Simulation summary

When orthorhombic Cd$_{2}$Y$_{2}$RbCsN$_{4}$ (P222) is calculated with optB88-vdW (remark: doubtful: the cell and its end members may not have kept one structure), the energy of mixing from RbYCdN2 and CsYCdN2 in the P222 structure is 4.547 meV/atom.